DFT results

Calculations on Cs2NpBr4Cl2 (No. 12) with r2SCAN+U yield a magnetization M of 0.00 Bohr magnetons per atom.